[HSE06] ordered Hg0.2Zn0.8Se0.4Te0.6 (space group R3m): unit cell dimension a = 4.276 Å, length of lattice vector c = 52.66 Å, density = 5.990 g/cm^3, mean distance to the closest neighbouring atom = 2.591 Å
[HISS] TiMnIrGe (space group F-43m): computed energy gap = 1.65 eV
[PET-MAD-S 1.6 (machine-learned potential)] Rh3CaGe2 (space group P6/mmm) (remark: without LO-TO splitting): highest-frequency Γ mode without LO–TO splitting = 276 cm^-1
[r2SCAN] NbSr2AlO6 (space group P4/mmm) (remark: doubtful): me* = 0.43 m_e